Simulation summary

Calculations on SnInPSe (P3m1) with PET-OMAD-S+D3(BJ) (machine-learned potential) yield a bulk modulus of 45 GPa.